Computed values

| Formula | Space group | System | Theory | Remark | Mean electron mass [m_e] |
|---|---|---|---|---|---|
| alpha-Sr3P2O8 | R-3m | +2% uniaxial strain along [11-20] | r²SCAN | - | 0.45 |
| BiGaO₃ | P6₃/mmc | - | mBJ | - | 0.41 |
| ScAlO3 | Cm | -2.4% uniaxial strain along [100], other dimensions held | r²SCAN | doubtful | 1.66 |
| lithium hexafluorohafnate | P3̄1m | - | PBEsol | doubtful | 3.91 |
| Cd₃Pb₂Se₄Te | Cm | - | PBE | - | 0.30 |
| mercuric sulfate | F4̄3m | under an applied pressure of 6 GPa | PBE | - | 0.46 |
| Ba₃ZrTi₂O₉ | Pmm2 | -1.6% uniaxial deformation along [010] | PBEsol | - | 0.73 |
| NaLi₂F₃ | P2₁/m | - | PBE+D4 | - | 0.74 |